Simulation summary

- As<sub>2</sub>O<sub>3</sub> [P4<sub>1</sub>2<sub>1</sub>2]: r²SCAN+D4 crystallographic density D<sub>x</sub> 4.17 g/cm3, E<sub>compound</sub> − E<sub>competing</sub> phases 36 meV per atom; vs lab value: As2O3 (cubic, Fd-3m): density = 3.874 g/cm³
- MnFeRhSi [F-43m]: r²SCAN crystallographic density D<sub>x</sub> 8.23 g/cm3, E<sub>compound</sub> − E<sub>competing</sub> phases 120 meV per atom, crystal binding energy relative to isolated atoms 4.92 eV/atom, density of states at the Fermi level 0.37 per eV per atom
- AuAs [P212121]: r²SCAN+rVV10 crystallographic density D<sub>x</sub> 10.98 g/cm3, crystal binding energy relative to isolated atoms 3.28 eV/atom, density of states at the Fermi level 0.075 per eV per atom
- Ac<sub>2</sub>MnPoO<sub>6</sub> [Fm-3m]: PBE+U crystallographic density D<sub>x</sub> 8.64 g/cm3
- pyrophanite (MnTiO<sub>3</sub>): r²SCAN+U crystallographic density D<sub>x</sub> 4.59 g/cm3; vs lab value: density = 4.54 g/cm³ (pyrophanite)
- yttrium iron cadmium antimonide Y<sub>3</sub>FeCd<sub>3</sub>Sb<sub>2</sub> [P-62m]: PBE crystallographic density D<sub>x</sub> 6.91 g/cm3, E<sub>compound</sub> − E<sub>competing</sub> phases 153 meV per atom, crystal binding energy relative to isolated atoms 3.30 eV/atom, density of states at the Fermi level 0.17 per eV per atom
- Cs<sub>6</sub>PdPt<sub>2</sub> intermetallic [Cmcm]: PBE crystallographic density D<sub>x</sub> 5.75 g/cm3, crystal binding energy relative to isolated atoms 2.08 eV/atom
- Ta<sub>3</sub>Co<sub>2</sub>Ni<sub>4</sub>Ga<sub>3</sub> intermetallic [I4/mmm], spin-paired calculation: r²SCAN crystallographic density D<sub>x</sub> 11.86 g/cm3, crystal binding energy relative to isolated atoms 5.34 eV/atom, density of states at the Fermi level 0.948 per eV per atom
- U2BC [P21/m], no spin: r²SCAN crystallographic density D<sub>x</sub> 14.85 g/cm3, crystal binding energy relative to isolated atoms 6.35 eV/atom, density of states at the Fermi level 1.651 per eV per atom
- LuRuB2 [Pnma]: r²SCAN crystallographic density D<sub>x</sub> 10.42 g/cm3, E<sub>compound</sub> − E<sub>competing</sub> phases -13 meV per atom, crystal binding energy relative to isolated atoms 6.46 eV/atom, density of states at the Fermi level 0.58 per eV per atom
- U2Pt2In [P4/mbm], no spin: r²SCAN crystallographic density D<sub>x</sub> 15.16 g/cm3, crystal binding energy relative to isolated atoms 5.43 eV/atom, density of states at the Fermi level 3.244 per eV per atom
- Mg3Ti2B10 [P6/mmm]: PBE crystallographic density D<sub>x</sub> 3.32 g/cm3, crystal binding energy relative to isolated atoms 5.65 eV/atom, density of states at the Fermi level 0.16 per eV per atom
- rubidium platinum oxide Rb<sub>2</sub>Pt<sub>3</sub>O<sub>8</sub> [R-3m]: r²SCAN+rVV10 crystallographic density D<sub>x</sub> 7.13 g/cm3, E<sub>compound</sub> − E<sub>competing</sub> phases 15 meV per atom, crystal binding energy relative to isolated atoms 4.19 eV/atom, density of states at the Fermi level 0.06 per eV per atom
- Sb<sub>4</sub>Si<sub>3</sub>S<sub>12</sub> [P23]: r²SCAN crystallographic density D<sub>x</sub> 2.19 g/cm3, E<sub>compound</sub> − E<sub>competing</sub> phases 562 meV per atom, crystal binding energy relative to isolated atoms 3.10 eV/atom
- HgAl2Te4 [I-4]: rev-vdW-DF2 crystallographic density D<sub>x</sub> 5.58 g/cm3, E<sub>compound</sub> − E<sub>competing</sub> phases -32 meV per atom; vs lab value: density = 5.81 g/cm³ (defect chalcopyrite, structure assignment uncertain)
- cesium barium bromide Cs<sub>2</sub>BaBr<sub>4</sub> [Cc]: r²SCAN+rVV10 crystallographic density D<sub>x</sub> 4.46 g/cm3, E<sub>compound</sub> − E<sub>competing</sub> phases 16 meV per atom, crystal binding energy relative to isolated atoms 3.65 eV/atom; vs lab value: Cs2BaBr4 (phase not stated): density = 4.4 g/cm³ (Eu-doped)
- CaScGeH [P-6m2]: PBE crystallographic density D<sub>x</sub> 3.37 g/cm3, E<sub>compound</sub> − E<sub>competing</sub> phases 164 meV per atom, crystal binding energy relative to isolated atoms 3.54 eV/atom, density of states at the Fermi level 0.11 per eV per atom
- LaSb(BO<sub>3</sub>)<sub>2</sub> [P-1]: PBE crystallographic density D<sub>x</sub> 4.58 g/cm3, E<sub>compound</sub> − E<sub>competing</sub> phases 43 meV per atom, crystal binding energy relative to isolated atoms 6.24 eV/atom
- D1a WNi<sub>4</sub>: PBE crystallographic density D<sub>x</sub> 11.85 g/cm3, E<sub>compound</sub> − E<sub>competing</sub> phases -19 meV per atom, crystal binding energy relative to isolated atoms 5.60 eV/atom, density of states at the Fermi level 0.97 per eV per atom
- potassium niobium rhodium phosphide K<sub>2</sub>NbRhP<sub>2</sub> [Ibam]: r²SCAN+rVV10 crystallographic density D<sub>x</sub> 4.16 g/cm3, E<sub>compound</sub> − E<sub>competing</sub> phases 173 meV per atom, crystal binding energy relative to isolated atoms 4.17 eV/atom, density of states at the Fermi level 0.39 per eV per atom
- CaGa4As4 [P-3m1]: PBE crystallographic density D<sub>x</sub> 4.80 g/cm3, E<sub>compound</sub> − E<sub>competing</sub> phases 25 meV per atom, crystal binding energy relative to isolated atoms 3.19 eV/atom, density of states at the Fermi level 0.004 per eV per atom
- Li6TaNbS8 [F-43m]: r²SCAN crystallographic density D<sub>x</sub> 2.13 g/cm3, E<sub>compound</sub> − E<sub>competing</sub> phases 52 meV per atom, crystal binding energy relative to isolated atoms 4.29 eV/atom
- yttrium iridium antimonide YIrSb [Pnma]: r²SCAN crystallographic density D<sub>x</sub> 10.51 g/cm3, E<sub>compound</sub> − E<sub>competing</sub> phases -19 meV per atom, crystal binding energy relative to isolated atoms 5.61 eV/atom, density of states at the Fermi level 0.43 per eV per atom
- lithium manganese nitride LiMnN [P4/nmm]: r²SCAN crystallographic density D<sub>x</sub> 4.13 g/cm3, E<sub>compound</sub> − E<sub>competing</sub> phases 51 meV per atom, crystal binding energy relative to isolated atoms 3.74 eV/atom